## CsO8PtS2 (space group P-1, No. 2), calculated at 300 K
r2SCAN results
median free path (heat carriers): 4.9 nm

## Cl3K6O (space group R-3c, No. 167)
r2SCAN+rVV10 results
electrons outside the atoms per formula unit: 0.47

## CrVO4-type InPO4 (space group Cmcm), Zr on In's site, in the growth that favours it most
r2SCAN with HSE06 band edges results
remark: further charges may be stable
formation energy with Fermi level in mid gap: -0.25 eV

## NaCl-type strontia, point defect Gd_{Sr}, at the chemical potential limit most favorable to the defect
r2SCAN with HSE06 band edges results
remark: further charges may be stable
formation energy with Fermi level in mid gap: -1.60 eV

## R-3m KTbS2(10-14) on Fd-3m ZnGa2O4(100)
r2SCAN+rVV10 with HSE06 band edges results
remark: 4f levels left out; this method missed its lab check
valence offset (film less substrate): 2.29 eV
conduction offset (film less substrate): 1.01 eV

## Ni4PtSn (space group P6/mmm, No. 191)
r2SCAN results
field gradient Vzz (Pt): 2.83 ×10²¹ V/m²
field gradient's asymmetry (Pt): 0.00

## CrIrBr6 (space group C2)
r2SCAN+U+rVV10 results
field gradient Vzz (Ir): 0.96 ×10²¹ V/m²
field gradient's asymmetry (Ir): 0.44
quadrupole coupling size (Ir): 18.9 MHz
highest NQR line (Ir): 9.75 MHz

## half-Heusler CoSnV (space group F-43m, No. 216)
HSE06 + spin-orbit coupling results
undoped Seebeck coefficient with scattering by density of states (600 K): -734 μV/K
undoped Seebeck coefficient with scattering by density of states (900 K): -530 μV/K

## AuCuF4 (space group I4/mcm, No. 140), 197Au Mössbauer spectrum
r2SCAN results
quadrupole splitting (Au): -1.82 mm/s
field gradient Vzz (Au): -16.6 ×10²¹ V/m²
field gradient's asymmetry (Au): 0.45

## Co2CrMn (space group P4/mmm, No. 123)
r2SCAN results
elastic constant (C11): 190 GPa
elastic constant (C12): 167 GPa
elastic constant (C13): 95.6 GPa
elastic constant (C33): 189 GPa
elastic constant (C44): 132 GPa
elastic constant (C66): 125 GPa

## NiPt3 (space group C2/m, No. 12)
r2SCAN + spin-orbit coupling results
orbital moments (spins along [0.90 0 1], Ni): 0.021 μB
orbital moments (spins along b, Ni): 0.007 μB

## AgBa2 (space group Pnma, No. 62)
r2SCAN results
plasma frequency: 1.78 eV
rms Fermi velocity: 2.65 ×10⁵ m/s
resistivity times mean free path: 44.3 ×10⁻¹⁶ Ω m²
lowest plasma frequency: 1.65 eV
highest plasma frequency: 1.95 eV
resistivity times mean free path along best axis: 39.5 ×10⁻¹⁶ Ω m²